Simulation summary

Within HSE06, the (110) surface plane of MoOS [F-43m] (slab thickness = 5.9 Å) (remark: doubtful: the cells may differ in a second way, such as a distortion that only some of them made, so their differences needn't come from the stated change) is found to have a magnetization M of 0.67 μB per atom.
Within PBE+D3(BJ), Ta substituting for Nb in NbSnS3Se [P3m1] (1 in 4) is found to have a DOS near EF (about ±0.4 eV) of 0.368 states/eV per atom.
Within MACE-MPA-0 (machine-learned potential), the (001) surface of Pt2Mo-type VNi2 [Immm] (7.4 Å film) is found to have a surface energy per unit area of 2.60 J m⁻².
The point defect H_i^0 in HfZr2TiO8 [Pm] (24-atom supercell, referenced to the pure elements) was studied in PBE, where its E_f equals 2.64 eV.
Within PBE, the point defect v_Rb^0 in Rb3AuO2 [R-3c] (supercell of 24 atoms) is found to have an average outward displacement of the defect's nearest neighbors of 0.292 angstrom and a maximum host-atom displacement Δr_max of 0.685 angstrom.
The point defect Mg_Zn^0 in Mg2AgZn [Fm-3m] (supercell of 32 atoms) was studied in PBE, where its DOS near EF (about ±0.4 eV) equals 0.283 states/eV per atom.
ZrOS [P2_13] was studied in PBE, where its G_Hill equals 52.40 GPa, its VRH Young's modulus equals 138.7 GPa, its C11 equals 199.2 GPa, its C12 equals 97.12 GPa, its C44 equals 53.32 GPa and its ν_VRH equals 0.324.
The point defect Bi_Ta in TaSnSe4 [P-3m1] (substituted fraction x = 1/4) was studied in rev-vdW-DF2 (remark: doubtful: it includes the strain energy of another functional's geometry), where its substitutional energy equals 1.29 eV.